SrTeO4 in C2/c, neutral O vacancy (next to 1 Te), 24-atom cell, from the pure elements
functional: SevenNet-0 (machine-learned potential)
ΔEf: 1.44 eV

YbFe2Ge2 in I4/mmm
functional: r2SCAN
cell parameter a: 3.898 angstrom
c-axis lattice parameter: 10.92 angstrom
observed: a = 3.924, c = 10.503 Å (CeAl2Ga2 type)

(010)-oriented CaHfLa2O6 surface in P2_1/c, 6.0 Å slab
functional: r2SCAN
E_vac − E_CBM: 1.76 eV

(100)-oriented double perovskite CuIrO6Sr2 surface, 8.0 Å slab
functional: r2SCAN
remark: not the ground state
mean NN distance: 2.001 angstrom
geometric slab thickness excluding atomic radii: 7.456 angstrom
minimum nearest-neighbour distance: 1.796 angstrom

(11-20)-oriented CdCl6CrTl surface in P312, 9.7 Å slab
functional: r2SCAN+rVV10
remark: doubtful: it includes the strain energy of another functional's geometry
surface energy per unit area: 0.36 J/m^2

(001)-oriented Al2Sc3Zn4 surface in C2/m, 21.8 Å slab
functional: HSE06
work function φ: 3.78 eV

Li4SeO5 in C2/c, (001) surface, 11.6 Å film
functional: HSE12s
E_vac − E_CBM: 1.69 eV

HfO6SiSn2 in R3, neutral Hf-on-Si antisite defect (Hf_Si), 40-atom supercell
functional: evGW0@r2SCAN
calculated maximum bandgap in the neighbourhood of the Fermi energy: 3.589 eV
calculated gap between the highest occupied and lowest unoccupied levels: 3.589 eV

Ag2GeP6Si2Sn in P1
functional: PBEsol
polycrystalline longitudinal sound velocity: 5.396 km s⁻¹
shear sound speed (polycrystalline): 2.773 km s⁻¹
Debye temperature ΘD from the average sound velocity: 336.8 K

PbS2Sn in R-3m, neutral S-on-Sn antisite defect (S_Sn), 32-atom cell, chemical potentials of the pure elements
functional: TM
remark: doubtful: it includes the strain energy of another functional's geometry
ΔEf: 1.78 eV

In2Ru in P4/mmm, neutral In-on-Ru antisite defect (In_Ru), In-rich limit, 24-atom supercell
functional: MACE-MPA-0 (machine-learned potential)
ΔEf: 1.43 eV

ReS4Sn in Pmma, 2D sheet, 2-layer
functional: rev-vdW-DF2
energy of cleavage: 0.88 J/m^2

Co2FeHf3 in P-3m1, neutral vacant Fe site (Va_Fe), 36-atom supercell
functional: r2SCAN
near-Fermi-level density of states (DOS, window half-width ≈ 0.4 eV): 0.474 states/eV per atom
spin polarization ratio near the Fermi energy: 41.18 %
total magnetic moment per cell: 11.42 Bohr magnetons
maximum local spin moment: 1.370 Bohr magnetons

(11-20)-oriented BiCoCuSn surface in P3m1, 8.1 Å slab
functional: PBEsol
work function φ: 4.46 eV

In2Ir3Zr2 in R-3m
functional: SevenNet-0 (machine-learned potential)
C44: 23.49 GPa
Voigt-Reuss-Hill Poisson ratio ν_VRH: 0.408

NbMo4 in Fmmm, (010) surface, 4.5 Å film
functional: r2SCAN+SOC
remark: doubtful: it includes the strain energy of another functional's geometry
surface energy per unit area: 2.78 J/m^2